{"compound": "As2Sb2SeS5", "system": "two-dimensional (2D) nanosheet", "method": "revPBE", "remark": "doubtful", "ionization potential [eV]": 5.00}